DFT results

Pt(111)/K2Pt(111) Schottky contact by r2SCAN+rVV10 with HSE06 band edges (remark: this method failed a lab check: a barrier's change between two metals on one substrate) → n-type Schottky barrier 0.449 eV, p-type Schottky barrier 1.38 eV
P63/mmc Mg(0001) on P21/c MoO2(10-1), fit 3 by r2SCAN+rVV10 → work of separation 2.26 J m-2, shortest interatomic distance across the interface 1.98 Å, contact potential Vc -0.915 eV
SrF2(111) grown on SrO2(001) by r2SCAN+rVV10 → work of separation 0.605 J m-2, shortest interatomic distance across the interface 2.54 Å, interface dipole 0.00896 eV
Pm-3m ScPt3(110) on R-3m CuCrO2(01-12) by r2SCAN+rVV10 → shortest interatomic distance across the interface 2.12 Å, interface dipole 0.563 eV